Calculated properties

With harmonic transition-state theory on rev-vdW-DF2, we obtain for the decomposition of surface-bound H2O to surface-bound OH and H on Ir(111) with 5.8 coadsorbed O atoms per nm² (1.03 nm² cell) (remark: this method missed its lab check on clean surfaces' barriers) a log10(k1/s⁻¹), forward step, T = 200 °C of 2.9, a log10(k1/s⁻¹), forward step, T = 300 °C of 4.6, a log10(k1/s⁻¹), forward step, T = 400 °C of 5.7 and a log10(k_rev/s⁻¹) at 300 °C, per site at unit coverages of 7.6.

Calculations on trimethoxy(phenyl)silane adsorbed on bare Cu(111) (1.48 nm² cell) with transition-state theory on rev-vdW-DF2//r²SCAN+rVV10 (remark: this method missed its lab check on desorption) yield an activation energy for molecular desorption from the Arrhenius equation at 250 °C of 0.81 eV, a lg(k_des/s⁻¹), molecular desorption, T = 150 °C of 9.7, a lg(k_des/s⁻¹), molecular desorption, T = 250 °C of 11.5 and a lg(k_des/s⁻¹), molecular desorption, T = 350 °C of 12.8.

Calculations on the transition state of the gas-phase silylation MoHCp(CO)3 + SiH4 → Mo(SiH3)Cp(CO)3 + H2 (singlet path) with ωB97X-D3(BJ) yield a modulus of the imaginary frequency ω‡ of 661 cm^-1, a length of the additional Mo-H bond between the two reactants of 1.72 Å, a Mayer bond index of the additional Mo–H bond joining the two reactants of 0.50 and an overall charge on the first reactant's atoms by Hirshfeld (stockholder) partitioning of 0.08 e.

Calculations on an O atom (bonded to 1 In, 1 Ga and 2 Zn; 3.02 Å from the defect) at an O vacancy holding one H (charge -1; as H on metal; the missing O was bonded to 1 In, 1 Ga and 2 Zn; nearest metals Zn at 1.9 Å, Zn at 1.9 Å, In at 2.5 Å, Ga at 2.9 Å and In at 3.4 Å) in amorphous In-Ga-Zn-O (In:Ga:Zn = 1:1:2) with DFT-r2SCAN (remark: such values missed their lab check; a learned potential made the glass; it may ionize in a larger cell; metals trap two of the electrons, and in HSE06 such forms are almost never as stable as charge +1; includes a lasting rearrangement of the glass) yield a C_Q(¹⁷O) of 3.44 MHz and an electric-field-gradient (EFG) asymmetry η of 0.42.

With DLPNO-CCSD(T)/CBS//B3LYP-D4 plus ωB97M-V/SMD solvation, we obtain for the aqueous reaction HOOCCOOH + Zn(OH)(OGa(OH)2(H2O))(H2O)2 → Ga(OH)2(OC(O)(C(O)(OH)))(H2O) + Zn(OH)2(H2O)2 (undissociated molecules at 1 mol/L in pure water, no explicit solvent) (remark: checked against only a few measurements) a reaction Gibbs energy ΔrG at 25 °C of 38.5 kJ/mol.

With DFT-HSE06, we obtain for the C_{Si}-C_{N} complex in β-silicon nitride in P63/m (charge +2, spin 1/2, on the N site with 3 Si at a mean 1.73 Å, about Cs symmetry, nucleus: N with 1 C at 1.36 Å and 2 Si at 1.80 to 1.86 Å, 2.4 Å from the atom with the most spin, mean of 2 alike) an isotropic part of the nitrogen-14 hyperfine tensor of 11.3 MHz, an axial part b of the ¹⁴N hyperfine interaction (A∥ = a_iso + 2b) of 1.25 MHz, a ¹⁴N nuclear quadrupole coupling constant of 2.45 MHz, an EFG asymmetry (Vxx − Vyy)/Vzz of 0.34, a net unpaired spin inside the atomic Voronoi polyhedron of 0.023 electrons and a PAW-sphere s spin population of the atom of 0.004 electrons.

With DFT-r2SCAN, we obtain for Pt dissolved in TiN (titanium mononitride) in Fm-3m (rich limits set by the pure elements or spontaneous vacancies, ignoring other compounds) (remark: not checked against measurements) an equilibrium activation energy for diffusion by the interstitial mechanism, relative to its most stable site (Ti-rich limit) of 7.56 eV and an equilibrium activation energy for diffusion by the interstitial mechanism, relative to its most stable site (N-rich limit) of 7.23 eV.

With LAK on r²SCAN geometries, we obtain for an O atom (bonded to 2 In and 1 Ga; 3.16 Å from the defect) at an O vacancy (charge 0; the missing O was bonded to 1 In, 1 Ga and 1 Zn; nearest metals Ga at 1.5 Å, In at 1.9 Å, Zn at 2.2 Å, Ga at 3.3 Å and Ga at 3.4 Å) in low-density amorphous structure of InGaZnO4 at 4.75 grams per cubic centimetre (remark: such values missed their lab check; a learned potential made the glass; the sign means little, as η is near 1) a C_Q(¹⁷O) of -2.72 MHz.

Calculations on an In atom (bonded to 6 O at 2.11 to 2.34 Å) in non-crystalline In-Zn oxide of metal composition In:Zn = 1:1 (defect-free, quenched sample 4) with LAK on r²SCAN geometries (remark: such values missed their lab check, which had only other elements; a learned potential made the glass) yield a ¹¹⁵In quadrupolar coupling constant C_Q of -111 MHz.

With CCSD(T)//ωB97X-D3(BJ), we obtain for the Bi⁻ + F channel of DEA to gaseous BiF (remark: not checked against measurements) a minimum energy thermochemically required for the reaction at 0 K of 2.82 eV.

With r²SCAN+rVV10//rev-vdW-DF2, we obtain for the surface reaction MoN(CO)2_ads → MoN(CO)_ads + CO_ads over Mo(110) (remark: this method puts whole depositions too far uphill) a reaction energy at infinite separation of the adsorbed species of 0.24 eV.

Calculations on a C atom (bonded to 2 H, O and C; one of 4 alike) of intact adsorbed Si(OEt)4 on bare α-Al2O3(0001) (coverage 0.73 per nm²) with r²SCAN ΔSCF on r²SCAN+rVV10 geometries (remark: not checked against measurements) yield a core-level C 1s binding-energy shift (relative to C bonded to 2 H, O and C in gaseous Si(OEt)4) of 0.13 eV, an initial-state part of the C 1s shift (relative to C bonded to 2 H, O and C in gaseous Si(OEt)4) of 1.03 eV and a final-state (screening) part of the C 1s shift (relative to C bonded to 2 H, O and C in gaseous Si(OEt)4) of -0.90 eV.

Calculations on a 4-atom Cu cluster on bare Si0.5Ge0.5(100), with buckled dimers (p(2×2)) (lowest form found, unreacted with the surface) with r²SCAN+rVV10 (remark: this method missed its lab check) yield a −E_form per atom of the adsorbed cluster, relative to isolated adatoms (positive = stable) of 0.42 eV, an E_form per atom (vs. bulk metal) of 0.64 eV, an energy released per atom on forming the adsorbed cluster from free gas-phase atoms (positive if exothermic) of 3.50 eV and a ΔE of fission into supported clusters of size 2 and 2 of 0.63 eV.

Calculations on Sr on Ge's site in diamond-cubic Ge in Fd-3m with r²SCAN with HSE06 band edges (remark: an unsure finite-size correction; not converged with the cell's size; spin-orbit coupling matters here, and is left out; a charge may not be stable; this method missed its lab check) yield a (-/0) CTL above the VBM of 0.23 eV, a (-/0) CTL below the CBM of 0.53 eV, a (2-/-) CTL above the VBM of 0.41 eV and a (2-/-) CTL below the CBM of 0.35 eV.

With DFT-HSE06, we obtain for a Si dangling bond (backed by three Si, a centre of the Pb family) with added S near the interface of Si(001)/Si4O5N2 interface (0.9 Å into the Si from interface 1) (remark: one site in one model; one charge is only metastable; a lower structure may be missing; the passivant also bonds to other atoms; a nearby site is lower; a lower state of another sort isn't counted; includes a wider rearrangement of the stack; this method missed its lab check) a thermodynamic transition level ε(+1/0) relative to the Si valence band maximum of 1.62 eV.

With harmonic transition-state theory on RPBE//rev-vdW-DF2, we obtain for the dissociation of adsorbed Ta(CH3)I4 into adsorbed TaI4 and CH3 on the Al-terminated Al3Ta(110) surface a log10(k1/s⁻¹), forward step, T = 200 °C of 8.9, a log10(k1/s⁻¹), forward step, T = 300 °C of 9.5, a log10(k1/s⁻¹), forward step, T = 400 °C of 10.0 and a log10(k_rev/s⁻¹) at 300 °C, per site at unit coverages of -1.0.

With ωB97M-V//ωB97X-D3(BJ), we obtain for the gas-phase dissociation LaMe2(OH) → LaMe(OH) + CH3 (remark: not checked against measurements) a ΔE_diss(0 K) of 2.71 eV.

With r²SCAN-D4//ωB97X-D3(BJ), we obtain for the appearance of H⁺ from gaseous RhH(CO)4 under electron impact (co-products: Rh(CO)4 + 2 e⁻) (remark: not checked against measurements) a minimum energy thermochemically required for the reaction at 0 K of 16.39 eV.

Calculations on wz-BeO with a cation-site Zn concentration of 16.7% (stress-free, one quasi-random Be40Zn8O48 cell) with DFT-HSE06 (remark: not checked against measurements) yield a static relative permittivity εr normal to c at constant strain of 7.43, a static dielectric constant along c at fixed strain of 8.36, an ordinary component of the high-frequency dielectric tensor, E ⊥ c of 3.08 and an electronic dielectric constant along [0001] of 3.14.

Calculations on an isolated pair of neutral F and Ga atoms (lowest electronic state found, relative to the separate atoms) with scalar-relativistic PBE0 (remark: not checked against measurements) yield an interatomic potential at 0.15 Å of 9411.7 eV, an interatomic potential at 0.2 Å of 5361.4 eV, an interatomic potential at 0.25 Å of 3396.4 eV, an interatomic potential at 0.3 Å of 2278.9 eV, an interatomic potential at 0.35 Å of 1533.8 eV and an interatomic potential at 0.4 Å of 1057.3 eV.

Calculations on the reaction Si-Si + H2O → Si-OH + H-Si of one molecule with one Si-Si bond in silicon-rich hydrogenated amorphous silicon nitride (SiN:H) with 13% H (modelled as Si52N56H16) (at one 2.37 Å bond picked for a low product, with the attacked Si bonded to 3 N and 1 Si, and the leaving Si to 3 N and 1 Si at angles of 98°, 98° and 117° to the bond, in the product) with r²SCAN+rVV10 (remark: the glass is a bond-switching model) yield a QTAIM charge of the attacked Si center of 3.11 e, a Bader charge q(Si) of the leaving atom of 2.96 e, a Bader charge of the molecule-derived O of -1.46 e and a Bader charge on the transferred H atom of -0.66 e.

Calculations on the product complex of the gas-phase ligand exchange Zn(CH3)2 + BH3 → ZnH(CH3) + BH2CH3 (singlet) with PW6B95-D3(BJ)//ωB97X-D3(BJ) (remark: not checked against measurements) yield a ΔH(298 K) relative to separated reactants of -137.6 kJ/mol.

Calculations on the isolated neutral He–Cu diatomic system (lowest electronic state found, relative to the separate atoms) with scalar-relativistic MP2 (remark: not checked against measurements) yield an interatomic potential at 2 Å of 0.356 eV, an interatomic potential at 2.2 Å of 0.236 eV, an interatomic potential at 2.4 Å of 0.149 eV, an interatomic potential at 2.6 Å of 0.091 eV and an interatomic potential at 2.8 Å of 0.052 eV.

Calculations on the appearance of F⁺ from gaseous SiF2(OH) under electron impact (co-products: SiF(OH) + 2 e⁻) with B2GP-PLYP-D3(BJ)//ωB97X-D3(BJ) (remark: not checked against measurements) yield a minimum energy thermochemically required for the reaction at 0 K of 21.89 eV.

With HSE06 on r²SCAN geometries, we obtain for heavily doped Ge (Fd-3m) with Bi substituting for 1.85% of the host atoms (8.1×10²⁰ cm⁻³) (periodic array of neutral dopants, at the undoped r2SCAN lattice, no spin-orbit coupling, conduction band edge taken at L) (remark: this method missed its lab check) an increase in the optical gap ΔEg,opt (undoped host, rigid bands, equal electron density) of 0.502 eV, an optical mass for the same number of electrons added to the frozen bands of the undoped host of 0.176 m₀ and an unscreened Drude plasma frequency of the pure host with equivalent rigid-band electron doping of 2.52 eV.

Calculations on Ir on Hf's site in monoclinic HfO2 in P21/c (net spin 0 μB at charge -5 and 1 μB at charge -6, in a metastable form at charge -5) with HISS (remark: the same atoms are lower as another defect; an unsure charge correction) yield an offset ΔQ of the potential energy curve minima for charge states -5 and -6 of 5.06 amu^½ Å and a maximum atomic displacement between charge states -5 and -6 of 0.41 Å.

With HSE06 on r²SCAN geometries, we obtain for an In atom (neighbours O at 2.10, 2.17, 2.23 and 2.36 Å; H at 1.80 Å; nearest metal Ga at 3.17 Å; 1.8 Å from the defect) at an O vacancy holding one H (charge 0; as H on metal; the missing O was bonded to 1 In, 1 Ga and 1 Zn; nearest metals In at 1.9 Å, Zn at 2.1 Å, Ga at 2.3 Å, In at 3.3 Å and In at 3.4 Å) in amorphous In-Ga-Zn-O (In:Ga:Zn = 2:3:1) (remark: not checked against measurements; a learned potential made the glass; it may ionize in a larger cell; this method's Ga and In couplings were 30 to 70% too small in two measured radicals; the isotropic part lacks core polarization; this form is never the stable one in HSE06) a ¹¹⁵In Fermi contact hyperfine coupling of -343 MHz, a ¹¹⁵In HFCC (smallest-magnitude principal component) of -314 MHz, an A_mid(¹¹⁵In) (hyperfine principal value of intermediate magnitude) of -356 MHz and an A_max(¹¹⁵In) (hyperfine principal value of largest magnitude) of -361 MHz.

With B3LYP-D4/C-PCM with no outer waters, we obtain for the [TiF4(H2O)2] species in an aqueous medium (octahedral, singlet) a shortest Ti–F bond length of 1.796 Å, a max. Ti-F bond distance of 1.825 Å and a Ti–OH₂ distance of 2.183 Å.

Calculations on the decomposition of surface-bound SiH3SiHSiH3 to surface-bound SiH3SiH and SiH3 on silicon-terminated C54-TiSi2(111) with harmonic transition-state theory on RPBE//rev-vdW-DF2 (remark: the saddle has no imaginary mode on a rigid slab) yield a log10(k1/s⁻¹), forward step, T = 200 °C of 5.6, a log10(k1/s⁻¹), forward step, T = 300 °C of 6.4, a log10(k1/s⁻¹), forward step, T = 400 °C of 7.0 and a log10(k_rev/s⁻¹) at 300 °C, per site at unit coverages of 5.4.

Calculations on an O atom (bonded to 3 In; to 3 In and 1 Ga without the defect; 2.90 Å from the defect) at interstitial H (charge +1; as a hydroxyl; nearest metals In at 2.6 Å, In at 2.6 Å, In at 2.9 Å, In at 3.2 Å and Ga at 3.4 Å) in non-crystalline In-Ga oxide of metal composition In:Ga = 2:1 with DFT-r2SCAN (remark: such values missed their lab check; a learned potential made the glass) yield a C_Q(¹⁷O) of 2.32 MHz and an electric-field-gradient (EFG) asymmetry η of 0.09.

Calculations on adsorbed CF2 on a bare monoclinic ZrO2 (-111) surface (coverage 0.75 per nm², intact) with r²SCAN+rVV10 (remark: partly dissociated, with a bond stretched by over 18%; at best metastable, as a reacted form is lower in r2SCAN+rVV10; a bond of the surface opens) yield a net QTAIM charge of the adsorbate of -0.09 e and a VL shift upon adsorption of 0.34 eV.

Calculations on the reaction Ga* + F* + Sn(acac)2(g) → Ga(acac)* + SnF(acac)(g) at a top Ga atom (originally bonded to 5 F) on GaF3(01-12) slab at its fivefold-coordinated site (2.01 nm² cell) with HSE06-D3(BJ)//r²SCAN+rVV10 (remark: not checked against measurements) yield a ligand uptake energy (negative = exothermic) of -1.39 eV.